Calculated properties

Calculations on Hf3Co4Ni2Si6 (space group Fmmm, #69) with PET-OMat-S (machine-learned potential) yield a formation energy of -0.75 eV per atom.